Computed values

Q: What does HSE03 give for TiTa2C2 (C2/c, monoclinic)?
A: The near-Fermi-level density of states (DOS, window half-width ≈ 0.4 eV) is 0.425 states/eV per atom.

Task: estimate the HSE06 result for a neutral H vacancy in Rb2KTeH (P4/mmm, tetragonal) (40-atom supercell, elemental reference states) (remark: doubtful: it includes the strain energy of another functional's geometry).
Answer: defect formation enthalpy ΔHf 1.2 eV

Task: estimate the r²SCAN result for CaNi2Ga2 (P4/nmm, tetragonal).
Answer: theoretical band gap Eg 0.0 eV

Task: estimate the r²SCAN+SOC result for the (11-20) facet of SrCuBi (R3m, rhombohedral) (film 4.6 angstroms in thickness).
Answer: CBM depth below vacuum 2.3 eV

Q: What does N12 give for an Al-on-Ge substitution (site 2 of 4) in Sn5Ge4Si7 (Pm, monoclinic) (Al doping level: 25%)?
A: The theoretical HOMO-LUMO gap is 0.000 eV.

Task: estimate the HSE06 result for a neutral Ru vacancy (site 2 of 4) in Ti2Ru4PtAl3 (R3m, rhombohedral) (cell size N_atoms = 30).
Answer: near-Fermi-level density of states (DOS, window half-width ≈ 0.4 eV) 0.270 states/eV per atom

Task: estimate the PBEsol result for Mn2Fe2PdNi (Amm2, orthorhombic) (remark: doubtful).
Answer: magnetization M 0.3 μB/atom

Task: estimate the r²SCAN result for a Ga-on-Sn substitution in SnGe3 (I-42d, tetragonal) (1-in-8 replacement).
Answer: near-Fermi-level density of states (DOS, window half-width ≈ 0.4 eV) 0.128 states/eV per atom

Q: What does r²SCAN give for a neutral Pd-on-Zn antisite in Ti2PdCu2Zn2 (R-3m) (28-atom cell)?
A: The near-Fermi-level density of states (DOS, window half-width ≈ 0.4 eV) is 0.525 states/eV per atom, the electron spin polarization in an energy window around EF is -0.02 %, the net spin magnetic moment per cell is 4.801 Bohr magnetons and the largest on-site spin moment is 0.597 Bohr magnetons.

Q: What does PBEsol give for Cd2ZnHgSe2Te2 (Cm, monoclinic)?
A: The ΔH_mix relative to CdZnSeTe (R3m) and CdHgSeTe (R3m) is -1.577 meV per atom.

Task: estimate the LDA result for a neutral Zn vacancy (site 2 of 5) in CdZn5SSe5 (Cm) (36-atom cell, from the pure elements) (remark: doubtful: it includes the strain energy of another functional's geometry).
Answer: defect formation enthalpy ΔHf 3.4 eV

Task: estimate the TM result for W2Mo8AlNi (P-1).
Answer: theoretical band gap Eg 0.0 eV